According to r²SCAN, Na4Ti5O12 (C2/m) has a net magnetic moment μ of 0.00 μ_B/atom. According to r2SCAN+rVV10, monoclinic Sn4TlS8 (C2/m) has a net magnetic moment μ of 0.00 μ_B/atom. At the r²SCAN level, rhombohedral barium hexafluorotitanate (BaTiF6) (R-3m) shows a net magnetic moment μ of 0.00 μ_B/atom. At the r²SCAN level, trigonal Hf2ThN3 (P-3m1) shows a net magnetic moment μ of 0.00 μ_B/atom. At the HSE06 level, orthorhombic Mn2ErO5 (Pbam) (remark: 4f moments left out) shows a net magnetic moment μ of 0.00 μ_B/atom. At the r2SCAN+U+rVV10 level, monoclinic VAgI3 (C2/m) (remark: the magnetic order is undecided) shows a net magnetic moment μ of 0.00 μ_B/atom. According to r²SCAN, monoclinic Nd4N2S3 (C2/m) (remark: 4f moments left out) has a net magnetic moment μ of 0.00 μ_B/atom. At the r²SCAN level, orthorhombic Ta3Y2Ge4 (Pnma) shows a net magnetic moment μ of 0.00 μ_B/atom. At the r²SCAN level, orthorhombic AgNa2P (Cmcm) shows a net magnetic moment μ of 0.00 μ_B/atom. According to r2SCAN+rVV10, orthorhombic Sn2In2CuAgS8 (C222_1) has a net magnetic moment μ of 0.00 μ_B/atom. According to r2SCAN+rVV10, pucherite (bismuth vanadate) has a net magnetic moment μ of 0.00 μ_B/atom. At the r2SCAN+U level, triclinic Ti7GaF24 (P-1) shows a net magnetic moment μ of 0.22 μ_B/atom. At the r2SCAN+rVV10 level, In3AsSe6 (Pm) shows a net magnetic moment μ of 0.00 μ_B/atom. According to r²SCAN, Ba6CaHf(BO3)6 (R-3) has a net magnetic moment μ of 0.00 μ_B/atom. At the r²SCAN level, tetragonal Ga2Cu2Dy (P4/nmm) (remark: 4f moments left out) shows a net magnetic moment μ of 0.00 μ_B/atom. At the r²SCAN level, Zr3FeN (Cmcm) shows a net magnetic moment μ of 0.00 μ_B/atom. According to B3LYP, AlSi28C3 (I-43m) has a net magnetic moment μ of 0.00 μ_B/atom. At the r²SCAN level, rhombohedral V3N2 (R-3c) shows a net magnetic moment μ of 0.00 μ_B/atom. According to r²SCAN, monoclinic Mo15Sn3Se19 (P2_1/m) has a net magnetic moment μ of 0.00 μ_B/atom. At the r²SCAN level, Sc2Mg3Hg3 (R3m) shows a net magnetic moment μ of 0.00 μ_B/atom. According to r²SCAN, orthorhombic InYS3 (P2_12_12_1) has a net magnetic moment μ of 0.00 μ_B/atom. At the r2SCANh level, tetragonal V2SiO5 (I4_1/amd) shows a net magnetic moment μ of 0.00 μ_B/atom. According to r2SCAN+rVV10, Ca2In2S5 (P-3m1) has a net magnetic moment μ of 0.00 μ_B/atom. At the r²SCAN level, triclinic FeSi15C8N32 (P1) (remark: the magnetic order is undecided) shows a net magnetic moment μ of 0.07 μ_B/atom. At the r²SCAN level, orthorhombic Pt2Mg3Ce (Pmc2_1) (remark: the magnetic order is undecided) shows a net magnetic moment μ of 0.18 μ_B/atom. At the r2SCAN+U level, GaCrO3 (R-3) shows a net magnetic moment μ of 0.00 μ_B/atom. At the r2SCAN+U level, tetragonal GaMn7Ba24O40 (I-4m2) (remark: the magnetic order is undecided) shows a net magnetic moment μ of 0.06 μ_B/atom. According to r²SCAN, Y5Sb4S (I4/m) has a net magnetic moment μ of 0.00 μ_B/atom. According to r²SCAN, tetragonal Ti2Nd2O5Se2 (I4/mmm) (remark: 4f moments left out) has a net magnetic moment μ of 0.00 μ_B/atom. According to r²SCAN, hexagonal YBa3B9O18 (P6_3/m) has a net magnetic moment μ of 0.00 μ_B/atom. According to r²SCAN, SrMg5 (P6/mmm) has a net magnetic moment μ of 0.00 μ_B/atom. According to r²SCAN, tetragonal AlGaCaSe4 (P4/nbm) has a net magnetic moment μ of 0.00 μ_B/atom.